Relaxed structures from a DFT study of COOH adsorbed on Mo(321) precovered with 2.7 CH2CHCH2 per nm²

They can include metastable forms and reference structures, such as a clean host or a free molecule. Learned potentials proposed many of the starting structures, and made any amorphous part.

A slab (C10H16Mo66O2), relaxed in rev-vdW-DF2 with the first 30 atoms held:
94
Lattice="9.9571 0 0 -1.9914 11.1768 0 0 0 25" pbc="T T F"
Mo 0 0 6
Mo 7.966 1.863 6
Mo 5.974 3.726 6
Mo 3.983 5.588 6
Mo 1.991 7.451 6
Mo 0 9.314 6
Mo 2.987 0.532 6.841
Mo 0.996 2.395 6.841
Mo 8.961 4.258 6.841
Mo 6.97 6.121 6.841
Mo 4.978 7.983 6.841
Mo 2.987 9.846 6.841
Mo 5.974 1.065 7.683
Mo 3.983 2.927 7.683
Mo 1.991 4.79 7.683
Mo 0 6.653 7.683
Mo 7.966 8.516 7.683
Mo 5.974 10.379 7.683
Mo 8.961 1.597 8.525
Mo 6.97 3.46 8.525
Mo 4.978 5.322 8.525
Mo 2.987 7.185 8.525
Mo 0.996 9.048 8.525
Mo -0.996 10.911 8.525
Mo 3.983 0.266 9.366
Mo 1.991 2.129 9.366
Mo 0 3.992 9.366
Mo 7.966 5.854 9.366
Mo 5.974 7.717 9.366
Mo 3.983 9.58 9.366
Mo 6.989 0.8 10.213
Mo 4.988 2.658 10.21
Mo 3 4.539 10.216
Mo 1.006 6.398 10.232
Mo -0.972 8.245 10.225
Mo 6.993 10.118 10.222
Mo 7.985 3.178 10.984
Mo 4.011 6.925 11.044
Mo 2.017 8.751 11.047
Mo 0.037 1.314 11.068
Mo 6.016 5.043 11.069
Mo 0.037 10.617 11.068
Mo 3 1.879 11.845
Mo 1.007 3.727 11.882
Mo -0.984 5.583 11.922
Mo 7.001 7.461 11.884
Mo 5.001 9.317 11.871
Mo 3.016 11.154 11.915
Mo 4.007 4.224 12.728
Mo 7.984 0.528 12.78
Mo 5.99 2.374 12.767
Mo 2.038 6.044 12.773
Mo 7.991 9.827 12.761
Mo 0.046 7.951 12.896
Mo 1.042 1.093 13.481
Mo 8.986 2.918 13.514
Mo 7.001 4.768 13.46
Mo 4.994 6.685 13.481
Mo 0.989 10.494 13.473
Mo 2.999 8.514 13.565
Mo 2.005 3.417 14.316
Mo 0.064 5.345 14.3
Mo 5.964 9.154 14.275
Mo 3.983 10.898 14.289
Mo 4.041 1.649 14.365
Mo 7.809 7.176 14.37
C 1.065 8.678 15.041
C 0.002 7.606 15.187
H 0.62 9.689 15.34
C 6.166 5.83 15.424
C -0.275 2.978 15.518
H 5.038 6.057 15.474
H 6.288 4.739 15.632
C 2.389 8.488 15.669
H 0.498 6.75 15.759
O 0.575 3.929 15.923
H -0.774 7.996 15.89
H 2.586 7.486 16.078
H 8.747 1.481 16.155
C 6.675 8.099 16.228
H 5.563 8.319 16.245
C 5.07 0.842 16.286
C 4.797 2.262 16.347
C 3.454 2.774 16.343
H 5.637 2.955 16.282
C 6.966 6.675 16.308
H 2.696 9.275 16.367
H 6.136 0.577 16.471
O 9.325 2.174 16.549
H 3.371 3.861 16.49
H 4.386 0.179 16.833
H 2.683 2.203 16.876
H 7.202 8.755 16.934
H 7.579 6.237 17.102

A slab (C10H16Mo66O2), relaxed in rev-vdW-DF2 with the first 30 atoms held:
94
Lattice="9.9571 0 0 -1.9914 11.1768 0 0 0 25" pbc="T T F"
Mo 0 0 6
Mo 7.966 1.863 6
Mo 5.974 3.726 6
Mo 3.983 5.588 6
Mo 1.991 7.451 6
Mo 0 9.314 6
Mo 2.987 0.532 6.841
Mo 0.996 2.395 6.841
Mo 8.961 4.258 6.841
Mo 6.97 6.121 6.841
Mo 4.978 7.983 6.841
Mo 2.987 9.846 6.841
Mo 5.974 1.065 7.683
Mo 3.983 2.927 7.683
Mo 1.991 4.79 7.683
Mo 0 6.653 7.683
Mo 7.966 8.516 7.683
Mo 5.974 10.379 7.683
Mo 8.961 1.597 8.525
Mo 6.97 3.46 8.525
Mo 4.978 5.322 8.525
Mo 2.987 7.185 8.525
Mo 0.996 9.048 8.525
Mo -0.996 10.911 8.525
Mo 3.983 0.266 9.366
Mo 1.991 2.129 9.366
Mo 0 3.992 9.366
Mo 7.966 5.854 9.366
Mo 5.974 7.717 9.366
Mo 3.983 9.58 9.366
Mo 6.991 0.798 10.222
Mo 4.996 2.662 10.219
Mo 3.003 4.538 10.209
Mo 1.018 6.396 10.225
Mo -0.983 8.263 10.214
Mo 6.982 10.113 10.179
Mo 6.012 5.047 11.039
Mo 2.032 8.772 11.04
Mo 0.034 1.301 11.06
Mo 7.996 3.171 11.052
Mo 4.027 6.899 11.078
Mo 0.044 10.632 11.075
Mo 2.967 1.876 11.843
Mo 4.971 0.005 11.92
Mo 0.989 3.726 11.875
Mo -0.989 5.596 11.877
Mo 6.974 7.472 11.928
Mo 5.004 9.325 11.906
Mo 5.955 2.385 12.731
Mo 7.937 0.514 12.756
Mo 3.982 4.219 12.752
Mo 1.995 6.092 12.759
Mo 0.052 7.926 12.756
Mo 7.991 9.823 12.775
Mo 8.96 2.915 13.447
Mo 0.986 1.113 13.528
Mo 7.003 4.799 13.493
Mo 5.026 6.619 13.472
Mo 3.029 8.546 13.491
Mo 1.064 10.455 13.472
Mo 2 3.419 14.267
Mo -0.091 5.316 14.323
Mo 8.054 7.274 14.332
Mo 3.952 1.565 14.385
Mo 3.989 11.032 14.369
Mo 5.813 9.046 14.477
C 7.883 9.988 14.84
C 4.13 7.612 15.424
O 0.199 0.027 15.543
C 8.246 3.924 15.463
H 7.149 4.245 15.545
H 3.005 7.846 15.466
H 4.241 6.508 15.588
H 8.303 2.834 15.696
O 7.761 8.946 15.669
H 5.83 2.619 16.091
C 5.339 1.648 16.221
C 3.089 2.791 16.251
C -0.833 4.753 16.296
C -1.099 6.182 16.25
H 7.75 6.397 16.31
C 4.918 8.418 16.343
C 4.651 9.837 16.342
H 3.547 10.051 16.317
H -1.201 10.99 16.297
H 3.53 3.797 16.38
C 3.942 1.665 16.589
H 5.982 0.939 16.748
H 2.072 2.715 16.68
H -0.538 6.828 16.934
H 3.51 0.801 17.1
H -0.2 4.297 17.061
H 5.594 7.95 17.064
H 5.179 10.437 17.094

A slab (C10H16Mo66O2), relaxed in rev-vdW-DF2 with the first 30 atoms held:
94
Lattice="9.9571 0 0 -1.9914 11.1768 0 0 0 25" pbc="T T F"
Mo 0 0 6
Mo 7.966 1.863 6
Mo 5.974 3.726 6
Mo 3.983 5.588 6
Mo 1.991 7.451 6
Mo 0 9.314 6
Mo 2.987 0.532 6.841
Mo 0.996 2.395 6.841
Mo 8.961 4.258 6.841
Mo 6.97 6.121 6.841
Mo 4.978 7.983 6.841
Mo 2.987 9.846 6.841
Mo 5.974 1.065 7.683
Mo 3.983 2.927 7.683
Mo 1.991 4.79 7.683
Mo 0 6.653 7.683
Mo 7.966 8.516 7.683
Mo 5.974 10.379 7.683
Mo 8.961 1.597 8.525
Mo 6.97 3.46 8.525
Mo 4.978 5.322 8.525
Mo 2.987 7.185 8.525
Mo 0.996 9.048 8.525
Mo -0.996 10.911 8.525
Mo 3.983 0.266 9.366
Mo 1.991 2.129 9.366
Mo 0 3.992 9.366
Mo 7.966 5.854 9.366
Mo 5.974 7.717 9.366
Mo 3.983 9.58 9.366
Mo 6.976 0.802 10.176
Mo 4.993 2.662 10.229
Mo 3.005 4.525 10.215
Mo 1.011 6.402 10.211
Mo -0.973 8.268 10.229
Mo 6.978 10.126 10.217
Mo 4.015 6.911 11.034
Mo 0.045 10.647 11.048
Mo 0.052 1.298 11.062
Mo 8.001 3.164 11.053
Mo 6.003 5.035 11.054
Mo 2.033 8.769 11.075
Mo 5.008 0.013 11.908
Mo 2.993 1.867 11.927
Mo 0.991 3.726 11.852
Mo 8.951 5.607 11.861
Mo 6.975 7.453 11.877
Mo 4.983 9.338 11.922
Mo 3.961 4.242 12.746
Mo 1.975 6.091 12.747
Mo 7.996 0.542 12.813
Mo 5.969 2.359 12.79
Mo -0.002 7.965 12.764
Mo 8.012 9.785 12.754
Mo 6.982 4.761 13.445
Mo 1.008 1.078 13.495
Mo 8.989 3.002 13.45
Mo 5.008 6.655 13.486
Mo 3.037 8.489 13.469
Mo 1.02 10.414 13.505
Mo 0.001 5.279 14.255
Mo 7.851 7.18 14.333
Mo 6.047 9.133 14.332
Mo 3.994 1.694 14.385
Mo 2.047 3.5 14.371
Mo 3.795 10.884 14.462
C 8.472 0.286 14.824
C 6.248 5.767 15.441
C 2.168 9.451 15.434
O 9.659 0.77 15.47
H 5.146 6.07 15.524
H 1.042 9.69 15.469
H 2.274 8.344 15.585
H 6.322 4.671 15.651
O 5.705 10.813 15.692
H 3.273 5.423 16.024
H 9.871 0.204 16.248
C 2.654 4.541 16.198
C 1.215 4.712 16.216
H 3.552 0.676 16.336
C 3.26 3.231 16.323
H 0.904 5.78 16.323
C 7.111 6.588 16.292
C 6.821 8.012 16.267
H 5.713 8.214 16.325
C 2.96 10.251 16.35
C 4.656 0.493 16.351
H 4.356 3.245 16.431
H 0.624 4.046 16.861
H 2.775 2.539 17.025
H 7.368 8.649 16.972
H 5.172 1.111 17.094
H 7.746 6.127 17.053
H 3.64 9.788 17.069

A slab (C10H16Mo66O2), relaxed in rev-vdW-DF2 with the first 30 atoms held:
94
Lattice="9.9571 0 0 -1.9914 11.1768 0 0 0 25" pbc="T T F"
Mo 0 0 6
Mo 7.966 1.863 6
Mo 5.974 3.726 6
Mo 3.983 5.588 6
Mo 1.991 7.451 6
Mo 0 9.314 6
Mo 2.987 0.532 6.841
Mo 0.996 2.395 6.841
Mo 8.961 4.258 6.841
Mo 6.97 6.121 6.841
Mo 4.978 7.983 6.841
Mo 2.987 9.846 6.841
Mo 5.974 1.065 7.683
Mo 3.983 2.927 7.683
Mo 1.991 4.79 7.683
Mo 0 6.653 7.683
Mo 7.966 8.516 7.683
Mo 5.974 10.379 7.683
Mo 8.961 1.597 8.525
Mo 6.97 3.46 8.525
Mo 4.978 5.322 8.525
Mo 2.987 7.185 8.525
Mo 0.996 9.048 8.525
Mo -0.996 10.911 8.525
Mo 3.983 0.266 9.366
Mo 1.991 2.129 9.366
Mo 0 3.992 9.366
Mo 7.966 5.854 9.366
Mo 5.974 7.717 9.366
Mo 3.983 9.58 9.366
Mo 6.982 0.807 10.171
Mo 4.996 2.663 10.227
Mo 3.007 4.531 10.223
Mo 1.011 6.399 10.207
Mo -0.975 8.259 10.227
Mo 6.975 10.12 10.217
Mo 8.002 3.171 11.049
Mo 0.048 10.643 11.041
Mo 0.056 1.298 11.055
Mo 6 5.042 11.061
Mo 3.999 6.926 11.08
Mo 2.039 8.76 11.084
Mo 0.997 3.728 11.846
Mo 3.007 1.866 11.918
Mo -0.998 5.598 11.868
Mo 6.98 7.443 11.874
Mo 5.012 9.322 11.897
Mo 3.032 11.168 11.894
Mo -0.012 7.941 12.741
Mo 8.03 0.545 12.78
Mo 5.967 2.367 12.782
Mo 3.963 4.231 12.768
Mo 1.974 6.079 12.764
Mo 8.015 9.778 12.75
Mo 8.993 2.998 13.444
Mo 6.973 4.763 13.449
Mo 1.011 1.071 13.482
Mo 4.996 6.685 13.506
Mo 0.999 10.419 13.461
Mo 2.976 8.591 13.655
Mo 0.034 5.251 14.264
Mo 7.852 7.159 14.332
Mo 6.083 9.116 14.307
Mo 3.884 10.911 14.322
Mo 3.994 1.592 14.376
Mo 2.064 3.462 14.362
C 8.484 0.293 14.8
C 6.233 5.76 15.449
C 1.566 9.032 15.381
H 0.625 9.669 15.419
O 9.648 0.81 15.462
H 5.136 6.082 15.535
H 6.289 4.663 15.656
H 1.282 8.026 15.711
O 5.723 10.796 15.661
C 2.726 9.674 15.984
C 1.246 4.588 16.249
H 3.356 5.172 16.181
C 2.697 11.147 16.171
H 3.642 0.339 16.292
H 9.852 0.258 16.253
C 3.196 2.97 16.326
C 2.671 4.327 16.272
C 7.117 6.566 16.294
C 6.851 7.996 16.273
H 0.989 5.66 16.402
H 5.753 8.221 16.35
H 4.289 2.923 16.488
H 3.36 9.089 16.659
H 0.592 3.92 16.828
H 5.327 0.34 16.985
H 2.649 2.264 16.967
H 7.754 6.091 17.044
H 7.425 8.623 16.965

A slab (C10H16Mo66O2), relaxed in rev-vdW-DF2 with the first 30 atoms held:
94
Lattice="9.9571 0 0 -1.9914 11.1768 0 0 0 25" pbc="T T F"
Mo 0 0 6
Mo 7.966 1.863 6
Mo 5.974 3.726 6
Mo 3.983 5.588 6
Mo 1.991 7.451 6
Mo 0 9.314 6
Mo 2.987 0.532 6.841
Mo 0.996 2.395 6.841
Mo 8.961 4.258 6.841
Mo 6.97 6.121 6.841
Mo 4.978 7.983 6.841
Mo 2.987 9.846 6.841
Mo 5.974 1.065 7.683
Mo 3.983 2.927 7.683
Mo 1.991 4.79 7.683
Mo 0 6.653 7.683
Mo 7.966 8.516 7.683
Mo 5.974 10.379 7.683
Mo 8.961 1.597 8.525
Mo 6.97 3.46 8.525
Mo 4.978 5.322 8.525
Mo 2.987 7.185 8.525
Mo 0.996 9.048 8.525
Mo -0.996 10.911 8.525
Mo 3.983 0.266 9.366
Mo 1.991 2.129 9.366
Mo 0 3.992 9.366
Mo 7.966 5.854 9.366
Mo 5.974 7.717 9.366
Mo 3.983 9.58 9.366
Mo 6.99 0.801 10.211
Mo 4.986 2.663 10.203
Mo 3.001 4.536 10.219
Mo 1.004 6.4 10.239
Mo -0.969 8.245 10.223
Mo 6.988 10.115 10.222
Mo 7.988 3.177 10.982
Mo 4.011 6.914 11.042
Mo 0.035 10.612 11.046
Mo 0.039 1.311 11.068
Mo 6.015 5.048 11.068
Mo 2.026 8.762 11.088
Mo 5.019 0.004 11.902
Mo 3.002 1.86 11.854
Mo 1.01 3.725 11.882
Mo -0.987 5.582 11.922
Mo 6.992 7.462 11.893
Mo 4.989 9.313 11.876
Mo 4.008 4.216 12.73
Mo 7.989 0.523 12.776
Mo 5.994 2.392 12.754
Mo 2.03 6.037 12.774
Mo 7.981 9.821 12.751
Mo 0.016 7.963 12.921
Mo 1.044 1.097 13.479
Mo 8.975 2.904 13.511
Mo 7.006 4.77 13.463
Mo 4.973 6.682 13.488
Mo 2.977 8.524 13.508
Mo 0.998 10.463 13.523
Mo 2.012 3.404 14.313
Mo 0.069 5.334 14.29
Mo 5.936 9.141 14.285
Mo 4.019 10.935 14.27
Mo 4.057 1.655 14.366
Mo 7.778 7.17 14.391
C 0.97 8.704 15.067
C 0.021 7.529 15.168
C 6.148 5.82 15.43
H 2.011 8.401 15.415
C -0.241 2.932 15.5
H 5.016 6.031 15.472
H 6.287 4.731 15.631
C 0.532 10.003 15.622
H 0.609 6.687 15.683
O 0.582 3.907 15.91
H -0.776 7.804 15.906
H -0.525 10.033 15.916
H 8.844 1.394 16.127
C 5.297 0.935 16.227
C 6.637 8.093 16.24
H 5.52 8.307 16.241
H 6.401 0.861 16.329
C 4.82 2.302 16.334
H 5.56 3.101 16.264
C 6.928 6.669 16.324
C 3.432 2.655 16.385
H 1.188 10.439 16.38
O 9.412 2.092 16.524
H 3.225 3.716 16.589
H 4.785 0.176 16.839
H 2.726 1.976 16.88
H 7.15 8.749 16.954
H 7.539 6.234 17.121
